Calculated properties

AlNi2Y (space group P63/mmc) was studied in r2SCAN meta-GGA, where its colour parameter L* equals 79, its CIELAB a* (+ red, − green) equals -3, its CIELAB b* equals 4 and its C* equals 5.

Within r2SCAN meta-GGA, AlRhCoMn (space group F-43m) is found to have a bulk modulus B_0 of 167 GPa.

TiZrTe4 (space group C2/m) was studied in r2SCAN+rVV10, where its Im ε_inter at ħω = 3 eV equals 10 and its Im ε_inter at ħω = 5 eV equals 7.4.

RbMnCl3·2H2O (space group P-1) was studied in r2SCAN+U shifted to the HSE06 gap, where its E_onset (direct absorption, α = 1/μm) equals 5.82 eV, its calculated energy difference ΔE (absorption onset minus band gap) equals 0.51 eV, its E_onset (direct absorption, α = 10/μm) equals 6.70 eV, its linear absorption coefficient (direct transitions, 589 nm) equals 0.00 per μm and its ideal PCE at 0.5 μm absorber thickness (direct transitions only) equals 0.0 %.

Sc2YSi4 (space group Immm) was studied in r2SCAN meta-GGA (remark: metallic, and in good metals electrons carry most of the heat), where its K/μ equals 1.51, its speed of sound (longitudinal) equals 7.23 km/s, its transverse wave speed c_T equals 4.29 km/s, its average sound velocity equals 4.75 km/s, its Debye temperature equals 536 K and its lower limit of lattice thermal conductivity equals 1.3 W m⁻¹ K⁻¹.

SrAgZn2 (space group Pmn21) was studied in r2SCAN meta-GGA, where its E_f equals -0.22 eV per atom.

SrIrVO6 (space group C2) was studied in r2SCAN meta-GGA, where its electron effective mass m* equals 19.00 m_e.

Ni3Mg (space group R-3m) was studied in r2SCAN meta-GGA, where its magnetization equals 0.30 T and its DOS spin polarization at E_F equals -45 %.